Li2PdF4 [I4/m, tetragonal] by r²SCAN+rVV10 -> volumetric mass density 3.76 g/cm^3, energy relative to competing phases 85 meV atom⁻¹, cohesive energy 3.96 eV/atom
CuHg [Pm-3m, cubic] by r²SCAN -> volume 16.1 Å³/atom
SnS, doped with 10^18.5 cm⁻³ Na, grown at 280 °C with anion share 1 by VASP (PBEsol) -> log10 p (cm^-3) 18.91, acceptor level above the valence band maximum 0.00140 eV, dopant supersaturation -0.332 eV
Pt/Ni/Ru(0001), 25 °C, 1 Pa by RPBE -> lowest second-layer exchange energy 0.44 eV, O + H reaction barrier 0.83 eV, OH + H activation energy (E_a) 0.24 eV
Lu2CdSe4 [Fd-3m, cubic] by r²SCAN+rVV10 -> volumetric mass density 6.80 g/cm^3, energy relative to competing phases -5 meV atom⁻¹, cohesive energy 4.75 eV/atom [measured: density 6.76 g/cm³ (spinel, X-ray density)]
Bi2MgS4 [Cm, monoclinic] by r²SCAN+rVV10 -> theoretical energy band gap 1.51 eV
KCoS2 [P63/mmc, hexagonal] by r²SCAN+rVV10 -> volume 18.0 Å³/atom
Ta4SeS [P4mm] by rev-vdW-DF2 -> barrier height for layer gliding 12.15 meV/Å²